Task: estimate the ωB97M-V/SMD//B3LYP-D4 with no outer waters result for the aqueous [TeO(HO2)(OH)2]⁻ ion (seesaw, singlet, ligand bound by 1 O, protonated at O; ligand, in any protonation state: peroxide).
Answer: Wiberg bond order between tellurium and the coordinating oxygen of the ligand 0.43, WBI(Te–O_oxo) 1.03, smallest Te–O(hydroxide) Wiberg bond index (WBI) 0.54 and greatest Wiberg bond index from Te to a hydroxido ligand 0.65